* Zn2CaF6 [No. 162]: DFT (r2SCAN) bulk over shear modulus 2.66, longitudinal sound speed 5.58 km/s, transverse sound speed 2.79 km/s, mean sound speed 3.13 km/s, Debye temperature 397 K, minimum lattice thermal conductivity 1.1 W/(m K)
* Ca2Mg3Zn [P63/mmc]: DFT (r2SCAN) (remark: metallic, and in good metals electrons carry most of the heat) bulk over shear modulus 1.54, longitudinal sound speed 5.25 km/s, transverse sound speed 3.10 km/s, mean sound speed 3.43 km/s, Debye temperature 346 K, minimum lattice thermal conductivity 0.73 W/(m K)